First-principles data

Compound & System & Functional & Remark & Breaking Ir-C bond distance at the TS [angstrom] & abs(ν_imag) at the TS, rigid slab [cm-1] & Transition-state net Bader charge of the adsorbate [e] & Zero-point energy contribution to the forward activation barrier [eV] \\
\hline
dissociation of adsorbed Ir(acac)(CO)2 into Ir(acac)(CO)* and CO* on iridium(111) bearing a NH precoverage of 3.7 nm⁻² & 1.61 nm² cell, acac: acetylacetonate & rev-vdW-DF2 & the layer has a lower arrangement that the search missed; the search may have missed a lower arrangement of the layer & 2.93 & 46 & -0.35 & -0.02 \\